Simulation summary

According to r²SCAN+SOC, Ge substituting for Sn in SrMg2SnSi [I4mm] (1 in 5) has a substitution energy of -0.1 eV.
At the TM level, the point defect Pb(In) (site 2 of 3) in Mg-Zr-In compound MgZr2In5 [Pbam] (sublattice concentration 1/20) (remark: doubtful: it includes the strain energy of another functional's geometry) shows a substitution energy of 0.8 eV.
At the PBEsol level, the point defect Br(Te) (site 2 of 4) in gold gallium telluride AuGa5Te8 [C2] (sublattice concentration 1/16) (remark: doubtful) shows a substitution energy of -0.2 eV.
At the PET-OMAD-S (machine-learned potential) level, the point defect Bi(Ta) in hafnium tantalum nitride HfTaN [P4/nmm] (sublattice concentration 1/8) shows a substitution energy of 2.1 eV.
According to HSE06, the point defect Sn(Bi) in ordered Cs0.5K0.5PbBi [Cm] (sublattice concentration 1/12) has a substitution energy of 0.6 eV.
At the PBEsol level, the point defect W(Sc) (8-fold site) in Sc-Zn-In compound Sc3Zn2In [P4/mmm] (sublattice concentration 1/12) shows a substitution energy of 2.1 eV.
At the r²SCAN-L level, the point defect Ir(Ru) in strontium ruthenium phosphide SrRu2P2 [I4/mmm] (sublattice concentration 1/10) (remark: doubtful: it includes the strain energy of another functional's geometry) shows a substitution energy of 0.0 eV.
At the HSE06 level, the point defect N(O) (site 3 of 3) in Na3InP2O8 [C2/m] (sublattice concentration 1/24) shows a substitution energy of 5.1 eV.